Computed values

With DFT (r2SCAN), we obtain for Hf₄ZrMnSb₂(310) (I4/mcm) a surface energy of 1.43 J/m².

Calculations on P₂Te₂O₉(111) (Cc) with DFT (r2SCAN) yield a surface energy of 0.62 J/m².

Calculations on Cu₂ZnGeTe₂S₂(101̄) (C2) with DFT (r2SCAN) yield a surface energy of 0.42 J/m².

With DFT (r2SCAN), we obtain for Al₂GeO₅(110) (Pnnm) a surface energy of 0.77 J/m².

With DFT (r2SCAN), we obtain for MgAs₂O₆(101̄1) (P3̄1m) a surface energy of 1.05 J/m².

Calculations on USn₂(131) (Cmmm) with DFT (r2SCAN) yield a surface energy of 0.91 J/m².

With DFT (r2SCAN), we obtain for the (211) surface of Zr4TaAl3 (I4/mcm) a surface energy of 1.98 J/m².

Calculations on the (321) surface of Nb6IrAu (Pm-3) with DFT (r2SCAN) yield a surface energy of 2.61 J/m².

With r2SCAN+rVV10, we obtain for Sc₁₀Ge₃Te₃(101̄0) (P6̄2m) a surface energy of 1.15 J/m².

Calculations on Hf₂Cu₂In(110) (P4₂/mnm) with DFT (r2SCAN) yield a surface energy of 1.91 J/m².

Calculations on the (10-1) surface of Y16Mo15SbO48 (P-1) with r2SCAN+U yield a surface energy of 1.47 J/m².

Calculations on the (310) surface of Ti4TaN4 (I4/m) with DFT (r2SCAN) yield a surface energy of 1.79 J/m².

With DFT (r2SCAN), we obtain for the (111) surface of fluorite-type PtAl2 (Fm-3m) a surface energy of 1.29 J/m².

Calculations on the (001) surface of ZrPdSi (Pnma) with DFT (PBEsol) yield a surface energy of 2.30 J/m².

Calculations on the (010) surface of Sc2HfSe4 (Cmmm) with DFT (r2SCAN) yield a surface energy of 0.45 J/m².

With r2SCAN+rVV10, we obtain for CuAlSnSe₄(100) (I4̄) a surface energy of 0.61 J/m².

With DFT (r2SCAN), we obtain for AlB2-type LuB₂(0001) (P6/mmm) a surface energy of 3.19 J/m².

With DFT (r2SCAN), we obtain for Nb₃Mo₃SnSi(022̄1) (R3) a surface energy of 2.51 J/m².

With r2SCAN+rVV10, we obtain for alpha-BaZn₂As₂(201) a surface energy of 0.81 J/m².

Calculations on the (13-1) surface of Cu2GeSeS2 (Cc) with r2SCAN+rVV10 (remark: may be polar) yield a surface energy of 0.60 J/m².

With DFT (r2SCAN), we obtain for stannite-type Cu₂ZnGeTe₄(001) a surface energy of 0.38 J/m².

With DFT (r2SCAN), we obtain for Lu₂WO₆(013) (P2/c) (remark: may be polar) a surface energy of 1.25 J/m².

With r2SCAN+rVV10, we obtain for ordered AgIn₀.₅Ga₀.₅Se₂(121) (I4̄) a surface energy of 0.58 J/m².

With r2SCAN+rVV10, we obtain for Na₆GaAs₃(001) (P1̄) a surface energy of 0.34 J/m².